## ZrTi4In3 (P4/mmm)
DFT-r2SCAN results
density of electronic states at εF: 0.72 per eV per atom

## Ti5Mn4Rh (P4/mmm)
DFT-r2SCAN results
density of electronic states at εF: 0.67 per eV per atom

## K3In2Bi2 (Immm)
r2SCAN+rVV10 results
density of electronic states at εF: 0.23 per eV per atom

## K2Cu3InF12 (C2/m)
DFT-r2SCAN results
density of electronic states at εF: 0.057 per eV per atom